DFT results

CuInHfTe₂S [Cmcm] was studied in r²SCAN, where its average QTAIM charge of Cu equals 0.30 e, its average QTAIM charge of In equals 0.66 e, its average QTAIM charge of Hf equals 1.93 e, its average QTAIM charge of Te equals -0.86 e and its average QTAIM charge of S equals -1.16 e.